{"formula": "Pt3Pd3GeSi2", "sg": "P-62m, hexagonal", "xc": "HSE06", "DOS within ~0.2 eV of E_F [states/eV per atom]": 0.148}
{"formula": "InGa2BSb4", "sg": "Pm", "case": "+3% biaxial strain in the (001) plane", "xc": "PBEsol", "remark": "doubtful: the average over energy may be far from the value at the Fermi level itself, and can even change the other way", "DOS within ~0.2 eV of E_F [states/eV per atom]": 0.084}